First-principles data

r2SCAN-D4/SMD//B3LYP-D4 gives the aqueous reaction in which the HO2⁻ anion oxidizes the silicon–tin bond of the SiGeSn model cluster SiF3-SnH3 (3 further explicit waters, etchant at 1 mol/L, a second alternative to the lowest path found, multistep oxidation) (remark: this method missed its lab check) a largest free energy barrier at 25 °C measured from the reactants or any preceding minimum of 37.9 kJ/mol.

DFT-r2SCAN predicts that an In atom (bonded to 7 O; 3.54 Å from the defect) at interstitial H (charge -1; as H on metal; nearest metals In at 2.0 Å, In at 2.0 Å, Ga at 3.0 Å, Ga at 3.2 Å and In at 3.5 Å) in amorphous In-Ga-O with In:Ga = 2:1 (remark: not checked against measurements; a learned potential made the glass; usually not the lowest form at this charge; includes a lasting rearrangement of the glass; without the cell's charged background, about 0.2 eV higher per unit of positive charge; with the core hole its sign may differ) has an In 1s XPS binding energy shift (initial-state approximation) referenced to the mean of all In sites in the defect-free film of -0.05 eV and an initial-state contribution to the In 1s binding energy shift, referenced to the same atom with no defect present of 0.02 eV.

RPBE ΔSCF on r2SCAN+rVV10 geometries gives a surface Ti atom (bonded to 5 N, and to Al of the adsorbate; 0.2 Å below the adsorbate-free surface's top heavy atom) beside the adsorbed product of the step AlMe2(OiPr) → AlMe(OiPr)* + Me* on clean (100)-oriented TiN surface (adsorption density 0.86 nm⁻²) (remark: its lab check passed, but had no case like this; the program warned about the relaxation's electronic state; the product may have lower forms) a ΔBE(Ti 2p3/2) vs. the substrate peak of -0.35 eV.

DFT (LDA) gives monoclinic Hf0.5Zr0.5O2 (P21/c) alloyed with Si and Ce at 3.12% and 3.12% of the metal sites, respectively (fully relaxed Hf15Zr15SiCeO64 supercell, one special quasi-random structure) (remark: not checked against measurements) an energy relative to the polar o-phase (Pca2_1) of -27.2 meV per formula unit.